DFT results

CuCd2InS4 (space group I-42m) by PET-OMat-S (machine-learned potential) → polycrystalline shear modulus in the Voigt-Reuss-Hill approximation 21.27 GPa, VRH-averaged elastic modulus E 56.88 GPa, second-order elastic constant C11 73.90 GPa, second-order elastic constant C12 49.05 GPa, second-order elastic constant C13 50.50 GPa, second-order elastic constant C33 76.33 GPa
Ge2Sb4Se3Te5 (space group R3m) by rVV10 → polycrystalline shear modulus in the Voigt-Reuss-Hill approximation 20.32 GPa, VRH-averaged elastic modulus E 51.35 GPa, second-order elastic constant C11 75.20 GPa, second-order elastic constant C12 24.16 GPa, second-order elastic constant C13 24.03 GPa
MnNi3Se4 (space group P-43m) by MACE-MPA-0 (machine-learned potential) → polycrystalline shear modulus in the Voigt-Reuss-Hill approximation 18.92 GPa, VRH-averaged elastic modulus E 49.69 GPa, second-order elastic constant C11 67.66 GPa, second-order elastic constant C12 32.63 GPa, second-order elastic constant C44 19.92 GPa, Hill-averaged Poisson ratio 0.313
Hf3Ta3W2C8 (space group P2/m) by MACE-MPA-0 (machine-learned potential) → polycrystalline shear modulus in the Voigt-Reuss-Hill approximation 204.9 GPa, VRH-averaged elastic modulus E 512.7 GPa, maximum zone-centre vibrational frequency of the computational cell 709.6 cm⁻¹, excess enthalpy over a mechanical mixture of R-3m Ta3WC4 and R-3m Hf3WC4 -22.47 meV atom⁻¹, Hill-averaged Poisson ratio 0.251, speed of sound (longitudinal, polycrystalline) 6.633 km s⁻¹
LaAuZn2In (space group I-4m2) by SevenNet-l3i5 (machine-learned potential) → polycrystalline shear modulus in the Voigt-Reuss-Hill approximation 17.57 GPa, VRH-averaged elastic modulus E 48.68 GPa, second-order elastic constant C11 84.96 GPa, second-order elastic constant C12 59.79 GPa, second-order elastic constant C13 63.64 GPa, second-order elastic constant C33 96.10 GPa
HfZrTiNi4As3P (space group Pm) by SevenNet-0 (machine-learned potential) → polycrystalline shear modulus in the Voigt-Reuss-Hill approximation 40.27 GPa, VRH-averaged elastic modulus E 109.8 GPa, maximum zone-centre vibrational frequency of the computational cell 319.5 cm⁻¹, excess enthalpy over a mechanical mixture of Pm HfZrTiNi4As4 and Pm HfZrTiNi4P4 -0.313 meV atom⁻¹, Hill-averaged Poisson ratio 0.363, speed of sound (longitudinal, polycrystalline) 4.864 km s⁻¹
LiSi2As3 (space group Imm2) by PET-MAD-S 1.6 (machine-learned potential) → polycrystalline shear modulus in the Voigt-Reuss-Hill approximation 29.78 GPa, VRH-averaged elastic modulus E 74.98 GPa, Hill-averaged Poisson ratio 0.259, speed of sound (longitudinal, polycrystalline) 4.978 km s⁻¹, polycrystalline shear wave velocity 2.839 km s⁻¹, elastic Debye temperature θD 337.5 K
Ca2N2I (space group C2/c) by PET-OMat-S (machine-learned potential) → polycrystalline shear modulus in the Voigt-Reuss-Hill approximation 20.65 GPa, VRH-averaged elastic modulus E 52.86 GPa, Hill-averaged Poisson ratio 0.280, speed of sound (longitudinal, polycrystalline) 4.202 km s⁻¹, polycrystalline shear wave velocity 2.324 km s⁻¹, elastic Debye temperature θD 282.1 K
CsRb3Br4F4 (space group Amm2) by hybrid DFT (HSE06) → polycrystalline shear modulus in the Voigt-Reuss-Hill approximation 6.68 GPa, VRH-averaged elastic modulus E 17.84 GPa, excess enthalpy over a mechanical mixture of I4/mmm RbBrF and I4/mmm CsBrF 4.930 meV atom⁻¹, Hill-averaged Poisson ratio 0.335, speed of sound (longitudinal, polycrystalline) 2.671 km s⁻¹, polycrystalline shear wave velocity 1.331 km s⁻¹
Sm3YRh4 (space group Im-3m) by PET-OMat-S (machine-learned potential) → polycrystalline shear modulus in the Voigt-Reuss-Hill approximation 32.78 GPa, VRH-averaged elastic modulus E 88.60 GPa, maximum zone-centre vibrational frequency of the computational cell 153.8 cm⁻¹, excess enthalpy over a mechanical mixture of Pm-3m SmRh and Pm-3m YRh 3.983 meV atom⁻¹, Hill-averaged Poisson ratio 0.351, speed of sound (longitudinal, polycrystalline) 3.914 km s⁻¹
LuScTaNbO8 (space group P2) by SevenNet-0 (machine-learned potential) → polycrystalline shear modulus in the Voigt-Reuss-Hill approximation 56.26 GPa, VRH-averaged elastic modulus E 150.1 GPa, maximum zone-centre vibrational frequency of the computational cell 779.7 cm⁻¹, excess enthalpy over a mechanical mixture of P2 LuScTa2O8 and P2 LuScNb2O8 -0.583 meV atom⁻¹, Hill-averaged Poisson ratio 0.334, speed of sound (longitudinal, polycrystalline) 5.701 km s⁻¹
Hg3S2Se (space group Cc) by DFT (PBEsol) → polycrystalline shear modulus in the Voigt-Reuss-Hill approximation 15.13 GPa, VRH-averaged elastic modulus E 41.72 GPa, Hill-averaged Poisson ratio 0.378, speed of sound (longitudinal, polycrystalline) 3.150 km s⁻¹, polycrystalline shear wave velocity 1.394 km s⁻¹, elastic Debye temperature θD 157.2 K